1. ZrO2, polar orthorhombic Pca21 structure, O sublattice 1.56% vacant with no charge compensation, clamped to the polar phase's (001) plane at +2% biaxial strain, in its own lowest orientation, Zr32O63 cell: r2SCAN meta-GGA (remark: not checked against measurements) energy relative to the polar Pca21 film -9.2 meV per formula unit
2. amorphous In-Ga-O with In:Ga = 2:1, O atom (neighbours Ga at 1.86 Å (which has 4 O), In at 2.10 Å (5 O), In at 2.14 Å (6 O)), defect-free, quenched sample 8, 1 eV broadening, energy scale calibrated to ZnO's measured peak: r2SCAN with half a core hole (remark: such values missed their lab check; a learned potential made the glass) onset of the O K-edge absorption (where the cross-section reaches 0.25 Mb) 531.91 eV, centroid of the O K-edge absorption (over 528 to 548 eV) 538.63 eV, peak energy of the O K-edge absorption (1st of 3 peaks) 534.2 eV, peak energy of the O K-edge absorption (2nd of 3 peaks) 539.1 eV, peak energy of the O K-edge absorption (3rd of 3 peaks) 545.9 eV
3. bare TiN(111), ending in Ti, recoil ejection of N from the surface, kick along the outward normal to the N atom, which has 6 N-Ti bonds to the surface and lies 1.14 Å below the highest atom, 0.93 nm² cell at 0 K, one trajectory after a recoil of 9.892 eV: r2SCAN molecular dynamics gain in potential energy (at 38.97 fs) 7.21 eV, gain in potential energy (at 47.83 fs) 8.00 eV, gain in potential energy (at 61.23 fs) 8.69 eV, gain in potential energy (at 77.44 fs) 9.07 eV
4. Ag (Fm-3m), Sb migration by the vacancy mechanism, on Ag's site, paired with a vacancy of Ag: r2SCAN meta-GGA (remark: this method missed its lab check on differences between solutes) activation energy of diffusion with equilibrium vacancies 1.28 eV, activation energy of diffusion at a fixed vacancy concentration 0.44 eV
5. iridium monosilicide (Pnma), vanadium diffusion by exchange with a vacancy, on Ir's site, paired with a vacancy of Ir, axes b < a < c: r2SCAN meta-GGA Bader charge of V (in the lowest state) 1.14 e, magnetic moment of V (in the lowest state) 1.33 μB, relaxation volume (in the lowest state) -4.4 Å³, shortest V-Si distance (in the lowest state) 2.45 Å, shortest V-Ir distance (in the lowest state) 2.71 Å
6. amorphous Ga-Zn-O with Ga:Zn = 5:1, metal with a share of the trapped electrons at an O vacancy holding one H (charge -1; with two electrons trapped on metals): HSE06 on r2SCAN geometries (remark: such values missed their lab check; a learned potential made the glass; some sites include a lasting rearrangement of the glass) size of the quadrupole coupling C_Q of ⁷¹Ga (mean over 52 sites where that is Ga) 24.9 MHz, size of the quadrupole coupling C_Q of ⁷¹Ga (lowest of 52 sites where that is Ga) 13.3 MHz, size of the quadrupole coupling C_Q of ⁷¹Ga (highest of 52 sites where that is Ga) 40.4 MHz, scatter (1σ) of the size of the quadrupole coupling C_Q of ⁷¹Ga (over 52 sites where that is Ga) 6.2 MHz, size of the quadrupole coupling C_Q of ⁷¹Ga (mean over the 38 sites where it's bonded to 3 O) 25.5 MHz, size of the quadrupole coupling C_Q of ⁷¹Ga (mean over the 7 sites where it's bonded to 3 O and 1 H) 26.2 MHz
7. Cl_1 on Ta(100): r2SCAN+rVV10 distance to the nearest Ta atom (at the easiest hop's saddle) 2.36 Å, height above the clean surface's outermost atom (at the easiest hop's saddle) 2.45 Å, Bader charge (at the easiest hop's saddle) -0.70 e, magnitude of its Hirshfeld spin moment (at the easiest hop's saddle) 0.00 μB
8. amorphous HfO2 with 6.7 OH per nm², band of the rock of CH3 bonded to Si (mixed with the antisymmetric Si-C stretch of CH3 bonded to Si; bend of OH bonded to two Hf; the 2nd highest in wavenumber of 3 such; 2 modes per cell) at the reacting site after the step O-H* + SiMe3(NMe2) → O-SiMe3* + HNMe2, 1.2 nm² cell: rev-vdW-DF2 (remark: not checked against measurements; one small patch, and a learned potential made the glass; the product may have lower forms) infrared intensity (per cell, field normal to the surface) 9.0 km/mol
9. (2×2)-O/Ru(0001) (0.25 ML, hcp hollow), surface O atom (bonded to 2 Ru, and to Mo of the adsorbate; 0.5 Å above the adsorbate-free surface's top heavy atom) beside intact adsorbed Mo(C6H6)2, coverage 0.99 per nm²: r2SCAN ΔSCF on r2SCAN+rVV10 geometries (remark: its lab check passed, but had no case like this; partly dissociated, with a bond stretched by over 18%; at best metastable, as a reacted form is lower; a bond of the surface opens) core-level O 1s binding energy (from the Fermi level, calibrated to one measured line) 530.19 eV
10. reaction SiF* → F* + Si* on Si-terminated tetragonal WSi2(112) precovered with 4.8 Cl per nm², 1.24 nm² cell: harmonic transition-state theory on RPBE//rev-vdW-DF2 (remark: the surface itself rearranges; the layer rearranges into a higher form than its reference, and a lower one may exist) log10 of the backward rate constant in s⁻¹ (300 °C, per site at unit coverages) 2.6
11. atomic H adsorbed on Ir(111) precovered with 2.5 (Cp) per nm², 1.61 nm² cell: r2SCAN+rVV10//rev-vdW-DF2 (remark: the same calculation in rev-vdW-DF2 missed its lab check on clean surfaces; the clean surface's cell may differ in width) change in adsorption energy from the clean surface (positive if weaker) 0.03 eV
12. amorphous In-Ga oxide (In:Ga = 3:1), In atom (bonded to 5 O; 3.93 Å from the defect) at interstitial H (charge -1; as a hydroxyl; nearest metals In at 2.5 Å, In at 2.6 Å, In at 2.8 Å, In at 3.0 Å and In at 3.3 Å): LAK on r2SCAN geometries (remark: such values missed their lab check, which had only other elements; a learned potential made the glass; it may ionize in a larger cell; metals trap two of the electrons, and in HSE06 such forms are almost never as stable as charge +1) quadrupole coupling C_Q of ¹¹⁵In -150 MHz
13. rutile magnesium fluoride (P42/mnm), point defect Cd_Mg: r2SCAN with HSE06 band edges (remark: may be too deep; the host's gap may be too narrow) transition level above valence band (0/-2) 8.78 eV, transition level below conduction band (0/-2) 0.69 eV
14. gaseous SiMe3(NEt2), name: (diethylamino)trimethylsilane: G0W0@ωB97X-D3(BJ)//ωB97X-D3(BJ) (remark: not checked against measurements) binding energy of occupied level 15 (counted from the highest, with levels of like energy grouped) 20.7 eV, binding energy of occupied level 16 (counted from the highest, with levels of like energy grouped) 21.9 eV, binding energy of occupied level 17 (counted from the highest, with levels of like energy grouped) 22.6 eV, binding energy of occupied level 18 (counted from the highest, with levels of like energy grouped) 23.0 eV, binding energy of occupied level 19 (counted from the highest, with levels of like energy grouped) 24.2 eV, binding energy of occupied level 20 (counted from the highest, with levels of like energy grouped) 27.5 eV
15. amorphous phase of In-Ga-Zn-O with 1:3:6 cation stoichiometry, Zn atom (bonded to 4 O; 2.89 Å from the defect) at interstitial H (charge +1; as a hydroxyl; nearest metals Zn at 2.3 Å, Zn at 2.4 Å, Zn at 2.8 Å, Zn at 2.9 Å and In at 2.9 Å): LAK on r2SCAN geometries (remark: such values missed their lab check; a learned potential made the glass) quadrupole coupling C_Q of ⁶⁷Zn -20.9 MHz
16. tetragonal (P42/nmc) Hf0.25Zr0.75O2 with Y on 6.25% of the cation sites and compensating vacancies on 1.56% of the O sites, stress-free, one quasi-random Zr23Hf7Y2O63 cell: r2SCAN+rVV10 mean Born effective charge of Y 3.99 e, mean Born effective charge of Zr 5.40 e, mean Born effective charge of Hf 5.31 e, mean Born effective charge of O -2.69 e